Simulation summary

(001)-oriented monoclinic HfO2 between (001)-oriented TaN electrodes, N atom (bonded to 6 Ta at 2.18 to 2.45 Å; 4.2 Å into the electrode from the electrode's outer plane) in a stack by r2SCAN (remark: one small model of the interface; the stack has a lower, rebuilt form) => q_Bader(N) in the ground state -1.80 e
hydroxylated monoclinic ZrO2(-111), with 4.5 bridging OH per nm², S atom (in C4H9S; bonded to C, and to Zr of the surface; accepting an H bond from O) of reacted BuSH (split into C4H9S (on Zr) and H (on O)), coverage 0.75 per nm² by HSE06 ΔSCF on r²SCAN+rVV10 geometries (remark: its lab check passed, but had no case like this; other products may be lower) => S 2p3/2 BE (vs. E_vac of the adsorbate-free surface, one-point calibration to experiment) 165.84 eV
a-InGaZnO (In:Ga:Zn = 5:1:3), O atom (bonded to 3 In at 2.04 to 2.12 Å), no defects, quench #2 by LAK on r²SCAN geometries (remark: such values missed their lab check; a learned potential made the glass) => nuclear quadrupole coupling constant C_Q of ¹⁷O 4.29 MHz
HCl/InP(110) adsorption system with a bare substrate, adsorbed as the whole molecule, 0.68 per square nanometre by r²SCAN+rVV10 (remark: at best metastable, as a reacted form is lower in r2SCAN+rVV10) => minimum Cl-In distance between adsorbate Cl and surface In 2.94 Å, largest change in Cl-H bond length on adsorption 0.009 Å
the gas-phase reaction TeH(NHMe) → TeH + NHMe by a collision-limit estimate on r²SCAN-D4//PBE0-D3(BJ) (remark: not checked against measurements; spin-orbit coupling is treated only roughly) => log10 of the upper limit to the high-pressure-limit rate constant (s⁻¹) at 200 °C -1.0, log10 of the upper limit to the high-pressure-limit rate constant (s⁻¹) at 300 °C 2.2, log10 of the upper limit to the high-pressure-limit rate constant (s⁻¹) at 400 °C 4.4
an O vacancy near the interface of SiO2 on the polar faces of GaN, 2.7 Å into the amorphous SiO2 from interface 2, the N face, (000-1), of GaN against SiO2, at a site bonded to 2 Si, Fermi level at the VBM of GaN, against O2 molecules by HSE06 (remark: one site in one model; not converged with the cell's size; not checked against measurements) => ΔHf (q = +2) -0.79 eV
amorphous HfO2 with 6.7 OH per 100 Å² of surface, reaction O-[C4H12NSi]* + Hf(OtBu)4 → O-Hf(OtBu)3* + [C4H12NSi]OtBu (Hf(OtBu)4 = tetrakis(tert-butoxo)hafnium) at a full inhibitor layer of bis(dimethylamino)dimethylsilane (bound by SiMe2(NMe2)2 + H* → SiC4H12N* + C2H7N; 1.7 per nm²), 1.19 nm² surface unit cell, gas-phase pressure of 10 Pa by transition-state theory on rev-vdW-DF2//r²SCAN+rVV10 (remark: not checked against measurements; crowded by its periodic images; from a constrained structure, not a true saddle; one patch of a glass that a learned potential made; with estimated vibrations) => lg(k/s⁻¹) for the reaction starting from the adsorbed state, 250 °C -12.1
NH2NH adsorbed on the Ru(0001) surface with 2.5 preadsorbed acetylacetonate ligands per nm², 1.59 nm² cell, acac: acetylacetonate by r²SCAN+rVV10//rev-vdW-DF2 (remark: the same calculation in rev-vdW-DF2 missed its lab check on clean surfaces) => formation energy ΔEf with respect to gaseous NH3 and H2 0.76 eV